Simulation summary

an added Li atom in a-CaMgSi2O6 (net charge +1, mean of per-cell minimum-energy sites) was studied in r2SCAN (remark: a learned potential made the glass), where its QTAIM charge of Li equals 0.91 e and its M_tot equals 0 μ_B. Within r2SCAN (VASP), lithium replacing gold at the intrinsic stacking fault on the (111) plane in Au (Fm-3m) is found to have a net atomic charge of Li from Bader analysis, site nearest the fault plane of 0.9 e, a minimum Li–Au separation for the site nearest the fault plane of 2.879 angstrom, an off-center displacement of Li at the site closest to the fault plane of 0.00 angstrom, a QTAIM charge of Li at a site remote from the fault of 0.9 e, a shortest Li–Au bond length far from the fault of 2.877 angstrom and a Li off-site displacement (far from the fault plane) of 0.00 angstrom.